Cr4CoNiB4 (Pmmn) (2 + 2 superlattice) was studied in r2SCAN, where its average bond length from Ni to its 4 closest atoms equals 2.002 Å.